BaSrSeTe in R3m, (11$\bar{2}$0) surface, 11.6 Å film
functional: HSEsol
calculated direct gap E$_{g}$,dir: 2.203 eV

Ga$_{3}$Al$_{2}$P$_{2}$Sb$_{3}$ in R3m, (11$\bar{2}$0) surface, 4.1 Å film
functional: DFT-PBEsol
calculated direct gap E$_{g}$,dir: 1.606 eV